{"formula": "clean α-Al2O3(0001) slab", "case": "P atom (bonded to 3 O of the surface) of reacted PCl3 (split into P (on O) and 3 × Cl (on Al)), coverage = 0.73/nm2", "xc": "HSE06 ΔSCF on r²SCAN+rVV10 geometries", "remark": "not checked against measurements; other products may be lower", "core-level P 2p3/2 binding-energy shift (relative to P bonded to 3 Cl in gaseous PCl3) [eV]": -1.52}
{"formula": "clean C54-TiSi2(001) slab", "case": "P atom (bonded to 3 H, and to Ti of the surface) of intact adsorbed PH3, coverage = 0.64/nm2", "xc": "RPBE ΔSCF on r²SCAN+rVV10 geometries", "remark": "not checked against measurements; the thin slab distorts; the surface is metastable, as it has a lower form; at best metastable, as a reacted form is lower", "core-level P 2p3/2 binding-energy shift (relative to P bonded to 3 H in gaseous PH3, after adding the adsorbate-free surface's work function) [eV]": -2.33}
{"formula": "bare Ru(0001)", "case": "P atom (bonded to 3 Ru of the surface) of reacted PH3 (split into P (on Ru) and 3 × H (on Ru)), coverage 0.99 per nm²", "xc": "PBEsol ΔSCF on r²SCAN+rVV10 geometries", "remark": "not checked against measurements; other products may be lower", "core-level P 2p3/2 binding-energy shift (relative to P bonded to 3 H in gaseous PH3, after adding the adsorbate-free surface's work function) [eV]": -3.46}